First-principles data

| formula | space group | system | functional | remark | result |
|---|---|---|---|---|---|
| Ag₆InGa₈ | #148 | neutral Ag-on-Ga antisite (9-fold site), 30-atom host supercell, chemical potentials taken from the elemental phases | r2SCAN+rVV10 | doubtful: it includes the strain energy of another functional's geometry | formation energy E_f 0.02 eV |
| NaSeAsS | #9 | neutral As-site vacancy, 32-atom host supercell, chemical potentials taken from the elemental phases | DFT-HSE06 | - | formation energy E_f 1.82 eV |
| beta-B₃Si | - | Ni substitutional on Si (site 1 of 2), 1/8 substitution | DFT-HSE06 | - | a 8.371 Å; unit-cell parameter b 12.59 Å; c 6.127 Å; avg. dopant–NN distance (2 neighbors) 2.086 Å; ΔV/V (per-atom volumes) -0.244 % |
| SrCd2 | Imma | - | DFT-r2SCAN | - | formation enthalpy -0.38 eV atom⁻¹ |
| SrHgAs₂O₇ | #2 | - | TASK | - | theoretical largest spacing between adjacent energy levels near the Fermi level 2.797 eV; theoretical HOMO-LUMO gap 2.797 eV |
| CaCu2Bi2O4Se2 | I4/mmm | - | r2SCAN+D3(BJ) | - | density of states within about 0.4 eV of the Fermi energy 0.499 states/eV per atom |
| Sr2Fe3O3Se2 | Pbam | As substituting for Se, 1 in 8 | DFT-r2SCAN | - | energy of substitution 1.13 eV |
| (001)-oriented CsF₂ surface | #139 | 17.8 Å slab | DFT-r2SCAN | - | density of states within about 0.2 eV of the Fermi energy 0.497 states/eV per atom |
| La₂Sc₂Bi₂P | #139 | As substitutional on Bi, 1/10 substitution | DFT-r2SCAN | - | a 4.878 Å; c 16.78 Å; avg. dopant–NN distance (9 neighbors) 3.260 Å; ΔV/V (per-atom volumes) -1.136 % |
| Mn2Pd3 | I4/mmm | Pt substituting for Pd (next to 5 Mn and 9 Pd), 6.67% Pt | DFT-r2SCAN | not the ground state; doubtful: the cells may differ in a second way, such as a distortion that only some of them made, so their differences needn't come from the stated change | density of states within about 0.4 eV of the Fermi energy 0.349 states/eV per atom; electron spin polarization in an energy window around EF -26.41 % |
| Ru3Ni | P-6m2 | (11-20) surface, 4.0 Å film | optB86b-vdW | - | density of states within about 0.2 eV of the Fermi energy 1.616 states/eV per atom |
| In₃Au₃PdSn₂ | #156 | Sb substitutional on Sn (10-fold site), 1/8 substitution | PET-OMat-S (machine-learned potential) | - | energy of substitution 0.34 eV |
| CrPd14Ga | P4/mmm | neutral Pd vacancy (site 3 of 5), 32-atom cell | r2SCAN+rVV10 | doubtful | total spin moment ms of the cell 4.556 μ_B |
| Y₇PbN₈ | #69 | near configuration | DFT-r2SCAN | - | closest separation of the Pb atom pair 3.567 Å |
| Cr2AgS4 | I41/amd | - | DFT-HSE06 | - | density of states within about 0.4 eV of the Fermi energy 0.259 states/eV per atom; electron spin polarization in an energy window around EF 50.73 %; largest local magnetic moment (spin contribution) 2.915 μ_B |
| (010)-oriented Ba₂IrO₃ surface | #71 | 6.0 Å slab | DFT-r2SCAN | - | average nearest-neighbor distance ⟨dNN⟩ 2.173 Å; height difference between the highest and lowest nuclei in the film 4.101 Å; shortest interatomic contact 1.942 Å |